| Formula | Symmetry | Functional | Remark | ΔH_f [eV atom⁻¹] |
|---|---|---|---|---|
| ordered Al₀.₇₅Ga₀.₂₅P | P4̄3m, cubic | GGA-PBE | - | -0.6 |
| CdGeSe₂ | P6̄m2, hexagonal | revTPSS | doubtful: it includes the strain energy of another functional's geometry | -0.1 |
| Ti₄GeC₃ | P4̄3m, cubic | MACE-MPA-0 (machine-learned potential) | - | 0.1 |
| MgSn3O4 | P4mm | optB88-vdW | - | -1.8 |
| Ca₂Hf₂SiCl₅ | Immm, orthorhombic | PET-OMat-S (machine-learned potential) | - | -1.6 |
| Ta₆CN₅ | P2/m, monoclinic | PET-MAD-S 1.6 (machine-learned potential) | - | -1.0 |
| VBGe₂ | P3m1, trigonal | r2SCAN meta-GGA | - | 0.3 |
| RuTiV₂O₈ | Imm2, orthorhombic | PW91 | doubtful: it includes the strain energy of another functional's geometry | -2.3 |